Simulation summary

With TPSSh, we obtain for monoclinic ordered Ba0.5Sr0.25Ca0.25Se0.75S0.25 [C2/m, #12] (C2/m-ordered, unlike-pair fraction 50%) a calculated band gap of 2.7 eV.